Simulation summary

- AlB2-type YB$_2$: DFT-PBEsol (remark: without LO-TO splitting) highest zone-center phonon frequency 625 cm-1
- Pd$_2$SrSi$_2$ [I4/mmm]: DFT-PBEsol (remark: without LO-TO splitting) highest zone-center phonon frequency 314 cm-1
- CaMg2P2 [P-3m1]: DFT (LDA) (remark: without LO-TO splitting) highest zone-center phonon frequency 336 cm-1
- ZnCdS$_2$ [P-4m2], +1.2% biaxial strain parallel to (001): Stillinger-Weber (force field) (remark: without LO-TO splitting) highest zone-center phonon frequency 443 cm-1